Calculated properties

compound; case; theory; remark; Bader charge of C (ground state) [e]; Bader charge of C (with the core hole, counting its charge) [e]; adsorbate's gain of Bader electrons with the core hole (which overstates the charge transfer)
pristine RuAl(110); C atom (bonded to H and 2 C) of intact adsorbed NiCp2, surface coverage 1.00 nm⁻²; r2SCAN on r2SCAN+rVV10 geometries; partly dissociated, with a bond stretched by over 18%; -0.11; -1.24; 0.81